Crystal  Method  Result
ditantalum silicide deposited on silicon(111)  r2SCAN meta-GGA  specific interface energy γ_i 1.48 J/m^2
trivanadium silicide deposited on SiGe(001)  r2SCAN meta-GGA  specific interface energy γ_i 1.06 J/m^2
cobalt–copper interface  r2SCAN meta-GGA  excess energy per unit interface area 0.438 J/m^2; work of separation W_sep 3.53 J/m^2
strontium deposited on cadmium selenide (000-1)  r2SCAN meta-GGA  specific interface energy γ_i -3.63 J/m^2
platinum digermanide deposited on In2AsP(001)  r2SCAN meta-GGA  specific interface energy γ_i 0.578 J/m^2
gallium deposited on boron phosphide (110)  r2SCAN meta-GGA  specific interface energy γ_i 1.34 J/m^2
osmium deposited on zinc sulfide (001)  r2SCAN meta-GGA  specific interface energy γ_i 2.40 J/m^2
HfC on ZnTe(001)  r2SCAN meta-GGA  specific interface energy γ_i 0.854 J/m^2
magnesium deposited on gallium phosphide (110)  r2SCAN meta-GGA  specific interface energy γ_i 0.0525 J/m^2
LaSi on Si(110)  r2SCAN meta-GGA  specific interface energy γ_i 0.534 J/m^2
Y3Ge5 deposited on germanium(111)  r2SCAN meta-GGA  specific interface energy γ_i 0.332 J/m^2
C49-TiSi2 deposited on indium arsenide (001)  r2SCAN meta-GGA  specific interface energy γ_i 0.372 J/m^2